We ran r2SCAN+rVV10 on RbAgRuBr6 in C2 and found that its field gradient Vzz (Ru) is -15.9 ×10²¹ V/m², its field gradient's asymmetry (Ru) is 0.96, its quadrupole coupling size (Ru) is 177 MHz and its highest NQR line (Ru) is 47.2 MHz.

When C25H31O2Rh in P1 is calculated with r2SCAN+rVV10, the mean Bader charge (Rh) is 0.72 e, the mean Bader charge (H) is 0.02 e, the mean Bader charge (C) is 0.04 e and the mean Bader charge (O) is -1.18 e.

When In3PdSr in I4mm is calculated with r2SCAN, the states at the Fermi level per eV per atom of its element (Sr 4d) is 0.42, the states at the Fermi level per eV per atom of its element (Pd 4d) is 0.21, the states at the Fermi level per eV per atom of its element (In 5s) is 0.059 and the states at the Fermi level per eV per atom of its element (In 5p) is 0.40.

We ran HSE06 on CaPuIrO6 in P-31c and found that its computed least direct gap is 0.96 eV.

When KCu4As2 in R-3m is calculated with r2SCAN, the elastic constant (C11) is 137 GPa, the elastic constant (C12) is 78.1 GPa, the elastic constant (C13) is 23.6 GPa, the elastic constant (C33) is 76.5 GPa, the elastic constant (C44) is 20.7 GPa and the elastic constant (C14) is 16.6 GPa.

When Ho2LaNa3Te6 in C2/m is calculated with r2SCAN+rVV10 (remark: 4f levels left out), the energy above hull is 5 meV/atom, the density is 5.66 g/cm³ and the formation energy with spin-orbit coupling is -1.570 eV/atom.

We ran r2SCAN on Cu2Si in P-62m and found that its permittivity at 633 nm (ε1) is -3.8 and its permittivity at 633 nm (ε2) is 21.

When GaZnCa2 in Amm2 is calculated with r2SCAN, the volume is 25.7 Å³/atom.

When TlMgSbI6 in P312 is calculated with r2SCAN+rVV10, the quadrupole coupling size (I) is 543 MHz and the highest NQR line (I) is 145 MHz.

We ran r2SCAN on OsKRb2O4 in I4/mmm and found that its computed least direct gap is 0.41 eV and its computed band gap with spin-orbit coupling is 0.43 eV.

We ran r2SCAN on Ir3InTe5 in P2/m and found that its states at the Fermi level is 0.22 per eV per atom.

We ran r2SCAN on WNa3O3N in Pmn21 and found that its electron density of states mass is 0.81 m_e, its effective density of conduction states at 300 K is 1.8e+19 per cm³, its distance to the next conduction band is 1.11 eV, its hole mass is 9.6 m_e, its hole density of states mass is 15 m_e and its effective density of valence states at 300 K is 1.4e+21 per cm³.

We ran r2SCAN on CaCuAl in Pnma and found that its plasma frequency is 3.64 eV, its rms Fermi velocity is 5.82 ×10⁵ m/s, its resistivity times mean free path is 22.4 ×10⁻¹⁶ Ω m², its lowest plasma frequency is 3.33 eV, its highest plasma frequency is 3.83 eV and its resistivity times mean free path along best axis is 18.8 ×10⁻¹⁶ Ω m².

When IrFe2Ta in P4/mmm is calculated with r2SCAN, the plasma frequency is 5.13 eV, the rms Fermi velocity is 4.83 ×10⁵ m/s, the resistivity times mean free path is 9.57 ×10⁻¹⁶ Ω m², the lowest plasma frequency is 5.07 eV, the highest plasma frequency is 5.26 eV and the resistivity times mean free path along best axis is 8.97 ×10⁻¹⁶ Ω m².

When SnCs2TeS2 in C2/m is calculated with r2SCAN+rVV10, the energy above hull is 0.0 meV/atom, the cohesive energy is 3.35 eV/atom, the density is 4.10 g/cm³ and the formation energy with spin-orbit coupling is -1.066 eV/atom.

We ran r2SCAN+rVV10 on C12H19NNiSi in P-1 and found that its electron density of states mass is 8.6 m_e, its effective density of conduction states at 300 K is 6.3e+20 per cm³, its distance to the next conduction band is 0.21 eV, its hole mass is 7.8 m_e, its hole density of states mass is 6.7 m_e and its effective density of valence states at 300 K is 4.3e+20 per cm³.